{"formula": "monoclinic Ta-Rh compound TaRh", "sg": "P2_1/m, No. 11", "xc": "PBEsol", "B_0 [GPa]": 250}